Calculated properties

| Compound | Case | Theory | Remark | Result |
|---|---|---|---|---|
| diffusion of Si along the (11-21)[1-100] symmetric tilt GB in hcp Ru | - | RPBE | the same calculation in r2SCAN missed its lab check | [1-100] diffusion activation energy, migration plus any defect formation 2.87 eV; [11-2-6] diffusion activation energy, migration plus any defect formation 2.93 eV; activation energy difference relative to bulk diffusion, along the easiest direction -1.15 eV; segregation-corrected activation energy difference, Qgb + E_seg − Q_bulk (easiest direction) -1.86 eV |
| diffusion of In along the fcc Ir Σ5 (210)[001] symmetric tilt GB | - | r2SCAN meta-GGA | this method missed its lab check | [001] diffusion activation energy, migration plus any defect formation 3.04 eV; [1-20] diffusion activation energy, migration plus any defect formation 3.30 eV; activation energy difference relative to bulk diffusion, along the easiest direction -0.90 eV; segregation-corrected activation energy difference, Qgb + E_seg − Q_bulk (easiest direction) -2.02 eV |
| Cr diffusion along the coincident-site Cu(111)/Si3N4(0001) heterointerface (β-Si3N4) | matched at 9:1 surface cells, rotated by 0°, Si3N4 strained by -0.3% and -0.3% | DFT (PBEsol) | the same calculation in r2SCAN missed its lab check; an idealized interface | [-101] diffusion activation energy, migration plus any defect formation 1.96 eV; [1-21] diffusion activation energy, migration plus any defect formation 1.96 eV; activation energy difference relative to bulk diffusion, along the easiest direction -0.07 eV; segregation-corrected activation energy difference, Qgb + E_seg − Q_bulk (easiest direction) -0.64 eV |
| Ag diffusion along the bcc Mo Σ3[1-10](111) STGB | - | DFT (PBEsol) | the same calculation in r2SCAN missed its lab check | [1-10] diffusion activation energy, migration plus any defect formation 2.17 eV; [11-2] diffusion activation energy, migration plus any defect formation 2.17 eV; activation energy difference relative to bulk diffusion, along the easiest direction -1.63 eV; segregation-corrected activation energy difference, Qgb + E_seg − Q_bulk (easiest direction) -2.78 eV |
| H diffusion along the coherent interface of Rh(111) with Ru(0001) | matched at 1:1 surface cells, rotated by 0°, Ru strained by -0.6% and -0.6% | r2SCAN meta-GGA | this method missed its lab check; an idealized interface | [-101] diffusion activation energy, migration plus any defect formation 0.35 eV; [1-21] diffusion activation energy, migration plus any defect formation 0.35 eV; activation energy difference relative to bulk diffusion, along the easiest direction -0.03 eV; segregation-corrected activation energy difference, Qgb + E_seg − Q_bulk (easiest direction) -0.07 eV |
| diffusive transport of argon in the bulk of rhodium | - | DFT (PBEsol) | the same calculation in r2SCAN missed its lab check | activation energy for diffusion (including any defect formation energy) 3.10 eV |
| Al diffusion along the coincidence-site-lattice interface between Rh(111) and O-terminated α-quartz SiO2(0001) | matched at 13:4 surface cells, rotated by 13.9°, SiO2 strained by -1.5% and -1.5% | DFT (PBEsol) | the same calculation in r2SCAN missed its lab check; an idealized interface; metastable, as the host can rebuild around the defect | [-101] diffusion activation energy, migration plus any defect formation 2.39 eV; [1-21] diffusion activation energy, migration plus any defect formation 2.39 eV; activation energy difference relative to bulk diffusion, along the easiest direction -1.42 eV; segregation-corrected activation energy difference, Qgb + E_seg − Q_bulk (easiest direction) -3.89 eV |
| N diffusion along the Ir(111)/Ti-terminated TiN(111) coincidence interface | matched at 16:13 surface cells, rotated by 13.9°, TiN strained by 0.8% and 0.8% | RPBE | the same calculation in r2SCAN missed its lab check; an idealized interface | [-101] diffusion activation energy, migration plus any defect formation 1.83 eV; [1-21] diffusion activation energy, migration plus any defect formation 1.83 eV; activation energy difference relative to bulk diffusion, along the easiest direction -0.18 eV; segregation-corrected activation energy difference, Qgb + E_seg − Q_bulk (easiest direction) -2.60 eV |
| diffusive transport of ruthenium in the bulk of copper | - | RPBE | the same calculation in r2SCAN missed its lab check | activation energy for diffusion (including any defect formation energy) 2.20 eV |
| volume diffusion of tungsten in its own lattice | - | RPBE | the same calculation in r2SCAN missed its lab check | activation energy for diffusion (including any defect formation energy) 4.88 eV |
| Si diffusion along the coherent interface of W(001) with TiN(001) | matched at 1:1 surface cells, rotated by 0°, TiN strained by 5.9% and 5.9% | r2SCAN meta-GGA | this method missed its lab check; an idealized interface | [010] diffusion activation energy, migration plus any defect formation 5.81 eV; [-100] diffusion activation energy, migration plus any defect formation 5.81 eV; activation energy difference relative to bulk diffusion, along the easiest direction 0.56 eV; segregation-corrected activation energy difference, Qgb + E_seg − Q_bulk (easiest direction) 0.31 eV |